Calculated properties

Task: estimate the PBEsol result for the ordered PtGe0.5Si0.5(010) surface in No. 11 (3.6 Å thin film).
Answer: mean nearest-neighbour distance 2.427 Å, film thickness measured between the outermost atomic centers 2.991 Å and shortest interatomic distance 2.392 Å

Task: estimate the PBE result for the Cd2Zn3S3Te2(11-20) surface in No. 160 (4.2 Å thin film).
Answer: mean nearest-neighbour distance 2.412 Å, film thickness measured between the outermost atomic centers 3.252 Å and shortest interatomic distance 2.267 Å